IGZO [R3m, rhombohedral]
functional: DFT-PBE
remark: doubtful
static dielectric constant ε0: 11.9

SnSiO4 [Cmmm], +4.5% shear strain between [001] and [010]
functional: DFT-PBEsol
static dielectric constant ε0: 13.1

LuYO₃ [P3m1, trigonal], at the lattice parameters of LaYO₃
functional: DFT-PBEsol
static dielectric constant ε0: 67.3

silica [P3₁21, trigonal]
functional: DFT (LDA)
static dielectric constant ε0: 4.7
expt.: static permittivity = 4.58 (quartz, single crystal, thickness direction of transducer element)